hybrid DFT (HSE06) predicts that N_O near the SiO2/Al0.25Ga0.75N polar-face interfaces (2.1 Å into amorphous SiO2 from interface 2 (N face, (000-1), of Al0.25Ga0.75N against SiO2), site bonded to 1 Ga + 1 Si) (remark: one site in one model; shallow levels aren't counted) has a stable charge state at the VBM of Al0.25Ga0.75N of 2 e and a charge state with the lowest formation energy for EF at the CBM of Al0.25Ga0.75N of -1 e. HISS gives a Ga vacancy with added 3 H near the interface of Si3N4 on the polar faces of Al0.25Ga0.75N (3.2 Å deep in Al0.25Ga0.75N, measured from interface 1, its cation face (0001) adjoining Si3N4) (remark: one site in one model; shallow levels aren't counted) a stable charge state at the VBM of Al0.25Ga0.75N of 1 e and a charge state with the lowest formation energy for EF at the CBM of Al0.25Ga0.75N of 0.00 e.